First-principles data

Task: estimate the r2SCAN result for Cu₂Nb₃Ti₂(107) (space group I4/mmm).
Answer: surface formation energy 2.09 J/m^2

Task: estimate the r2SCAN result for LiCs₂AsO₃ (space group P2₁/m).
Answer: net magnetization 0.00 μ_B/atom

Q: What does r2SCAN+rVV10 give for BiIn₂Ba (space group Cmcm)?
A: The maximum plasma frequency over all directions is 5.78 eV.

Q: What does r2SCAN give for Si₂CN₄(011) (space group Aea2) (remark: may be polar)?
A: The surface formation energy is 1.82 J/m^2.

Q: What does r2SCAN give for Mn₃WB₄ (space group P2₁/m)?
A: The net magnetization is 0.93 μ_B/atom.

Q: What does r2SCAN+U give for TiFeBiSrO₆ (space group R3) (remark: without LO-TO splitting)?
A: The ω_max(Γ) is 759 1/cm.

Task: estimate the r2SCAN+rVV10 result for NbTiSrTl₅Se₈ (space group P2₁2₁2).
Answer: bulk modulus B 28 GPa

Q: What does r2SCAN give for Ni₃Ge(202̄1) (space group P6₃/mmc) (no spin)?
A: The E_vac − EF is 4.86 eV.